LiTi2Si2 (#127) by r²SCAN -> cell volume per atom 15.0 A^3/atom
CsAsO2 (#40) by GW (G0W0 from r²SCAN) -> computed energy band gap 6.03 eV
Ni3CdBiS2 (R-3m) by PBEsol -> cell volume per atom 16.2 A^3/atom
SmBiV2O8 (#82) by r²SCAN -> cell volume per atom 12.6 A^3/atom